DFT results

ThO2 [Fm-3m] by DFT (PBE) => enthalpy of formation -3.88 eV atom⁻¹; vs experimental value: formation enthalpy = -1227 kJ/mol (thorianite, cubic, 298 K)